compound & space group & system & functional & remark & result \\
\hline
F* on Co/Si-terminated CoSi$_2$(110) & - & 1.2 fluorine atoms per square nanometre, energetically most favourable site & rev-vdW-DF2 & - & largest displacement of a host atom 0.16 Å; strain energy of the host lattice 0.12 eV \\
gaseous TeMe(NCO) & - & name: (isocyanato)(methyl)tellurium & G0W0@ωB97X-D3(BJ)//ωB97X-D3(BJ) & not checked against measurements & binding energy of occupied level 8 (counted from the highest, with levels of like energy grouped) 15.7 eV; binding energy of occupied level 9 (counted from the highest, with levels of like energy grouped) 17.2 eV; binding energy of occupied level 10 (counted from the highest, with levels of like energy grouped) 20.4 eV; binding energy of occupied level 11 (counted from the highest, with levels of like energy grouped) 23.6 eV; binding energy of occupied level 12 (counted from the highest, with levels of like energy grouped) 28.7 eV; binding energy of occupied level 13 (counted from the highest, with levels of like energy grouped) 33.6 eV \\
Pt on Si's site with added H near the interface of SiO2 on Si0.75Ge0.25(001) strained to Si & - & 3.4 Å from interface 1 on the Si$_{0.75}$Ge$_{0.25}$ side & r²SCAN & one site in one model; one charge is only metastable; not checked against measurements & transition level above valence band of Si0.75Ge0.25 (+1/0) -0.17 eV; transition level above valence band of Si0.75Ge0.25 (-1/-2) 0.88 eV \\
ZrC & Fm-3m & Ge in solid solution, rich limits from the elemental reference phases or the onset of spontaneous vacancy formation, neglecting secondary compound phases & RPBE on r2SCAN geometries & the same calculation in r2SCAN missed its lab check & equilibrium activation energy of diffusion by C vacancies, from its most stable site (Zr-rich) 2.62 eV; equilibrium activation energy of diffusion by C vacancies, from its most stable site (C-rich) 3.50 eV \\
gaseous GaH(NH3) & - & name: amminehydridogallium & binary-encounter-Bethe (BEB) theory on G0W0 levels//ωB97X-D3(BJ) & this method missed its lab check & peak total electron-impact ionization cross section 8.01 Å² \\
fourth transition state in the aqueous cleavage of the Si-N bond of Si(CH3)(NH2)2-NHSiH3 (a cluster model of SiCN) by HF with H3PO4 & - & 3 further explicit waters, etchant at 1 mol/L, its parts already together, associative path; at this point: Si-N breaks & ωB97M-V/SMD//B3LYP-D4 & - & Si-N Wiberg bond order (bond to the leaving group) 0.14; intrinsic atomic orbital charge on the central Si 1.74 e; intrinsic atomic orbital charge on the leaving N -0.99 e \\
unmodified silver (111) & - & ordered monolayer of the amine C10H6F17N (R-NH2 → RNH2*, R = 1H,1H,2H,2H-perfluorodecyl), areal density 3.47 nm⁻², 1-molecule supercell & rev-vdW-DF2 & this kind of calculation missed its lab check; such changes were mostly too negative & change in work function on coating -1.19 eV \\
sapphire (Al$_2$O$_3$) & - & Zr dopant on an Al site paired with a Hf dopant on an Al site, minimum-energy configuration at every charge state & HSE06 & not checked against measurements & transition level above valence band (+1/0) 5.86 eV; pressure coefficient of the transition level's height above the valence band (+1/0) 5 meV/GPa; pressure coefficient of the transition level's depth below the conduction band (+1/0) 46 meV/GPa \\
gaseous Mo(NtBu)Br2 & - & name: dibromo(tert-butylimido)molybdenum & G0W0@ωB97X-D3(BJ)//ωB97X-D3(BJ) & not checked against measurements & binding energy of occupied level 1 (counted from the highest, with levels of like energy grouped) 8.2 eV; binding energy of occupied level 2 (counted from the highest, with levels of like energy grouped) 9.0 eV; binding energy of occupied level 3 (counted from the highest, with levels of like energy grouped) 9.9 eV; binding energy of occupied level 4 (counted from the highest, with levels of like energy grouped) 10.4 eV; binding energy of occupied level 5 (counted from the highest, with levels of like energy grouped) 10.6 eV; binding energy of occupied level 6 (counted from the highest, with levels of like energy grouped) 10.7 eV \\
Si(OCH$_3$)$_4$ + HI → SiI(OCH$_3$)$_3$ + CH$_3$OH (gas-phase protonolysis) & - & - & PW6B95-D3(BJ)//ωB97X-D3(BJ) & the same calculation in ωB97M-V missed its lab check on activation energies & activation enthalpy at 298 K (from separated reactants, singlet path) 70.4 kJ/mol \\
amorphous mixed oxide of indium, gallium and zinc in the atomic proportions 2:1:3 & - & O atom (bonded to 2 In, 1 Ga and 1 Zn; 2.55 Å from the defect) at an O vacancy (charge 0; the missing O was bonded to 1 Ga and 3 Zn; nearest metals Ga at 1.6 Å, Zn at 1.7 Å, Zn at 1.9 Å, Zn at 2.4 Å and Zn at 3.4 Å) & HSE06 on r2SCAN geometries & such values missed their lab check; a learned potential made the glass & quadrupole coupling C_Q of ¹⁷O 3.36 MHz \\
a-ZrF$_4$ & - & reaction Zr(C2H5)3* + F* + Zn(C2H5)2(g) → Zr(C2H5)4* + ZnF(C2H5)(g) at a top Zr atom (originally bonded to 6 F), 1.39 nm² surface cell & ωB97M-V//r2SCAN+rVV10 & not checked against measurements; one site of one small amorphous model & reaction energy of the ligand's uptake 1.81 eV \\